At the r²SCAN level, Ti3Cu3O (Fd-3m) shows an O quadrupolar coupling constant C_Q (absolute value) of 0.383 MHz and a highest ν_NQR(O) of 0.115 MHz.
At the r²SCAN level, Pt₄La₂SbAs₃ (P4̄m2) shows a Sb quadrupolar coupling constant C_Q (absolute value) of 164 MHz and a highest ν_NQR(Sb) of 49.2 MHz.
At the r²SCAN level, Ti2NiAl3 (P63/mmc) shows a Ni quadrupolar coupling constant C_Q (absolute value) of 4.30 MHz, a highest ν_NQR(Ni) of 2.15 MHz, a main component V_zz of the EFG tensor at Al of -0.94 ×10²¹ V/m², a η of the EFG at Al of 0.44, an Al quadrupolar coupling constant C_Q (absolute value) of 3.35 MHz and a highest ν_NQR(Al) of 0.970 MHz.
According to r²SCAN, C16 Zr2Ni (I4/mcm) has a Ni quadrupolar coupling constant C_Q (absolute value) of 0.195 MHz and a highest ν_NQR(Ni) of 0.097 MHz.
At the r²SCAN level, AlNi₆La₁₂ (Im3̄) shows a Ni quadrupolar coupling constant C_Q (absolute value) of 26.6 MHz, a highest ν_NQR(Ni) of 13.8 MHz and a main component V_zz of the EFG tensor at Al of 0.00 ×10²¹ V/m².
According to r²SCAN, CaFe2Al2B (P4/mmm) has a B quadrupolar coupling constant C_Q (absolute value) of 1.64 MHz and a highest ν_NQR(B) of 0.819 MHz.
At the r²SCAN level, In₃Mg₂Ba (Cmcm) shows a Mg quadrupolar coupling constant C_Q (absolute value) of 2.23 MHz and a highest ν_NQR(Mg) of 0.637 MHz.
At the r²SCAN level, TiHfCSe (R3m) shows a Ti quadrupolar coupling constant C_Q (absolute value) of 5.71 MHz, a highest ν_NQR(Ti) of 1.22 MHz, a main component V_zz of the EFG tensor at C of 0.27 ×10²¹ V/m², a η of the EFG at C of 0.00, a main component V_zz of the EFG tensor at Se of 7.16 ×10²¹ V/m² and a η of the EFG at Se of 0.00.